1. SiH3SiH2(ads) → SiH3(ads) + SiH2(ads) on Ru(0001): rev-vdW-DF2 Si-Si distance in the transition state (breaking bond) 3.52 Å, magnitude of the transition state's imaginary frequency (rigid slab) 124 cm-1, net Bader charge on the adsorbate in the transition state 0.52 e, zero-point correction to the forward barrier -0.01 eV